Computed values

rev-vdW-DF2 predicts that scission of surface-bound RuCl₂(CO) into surface-bound RuCl₂ and CO on Ru(0001) (remark: this method puts whole depositions too far uphill) has a reaction energy relative to isolated adsorbed species, without coadsorbate interactions of -0.40 eV.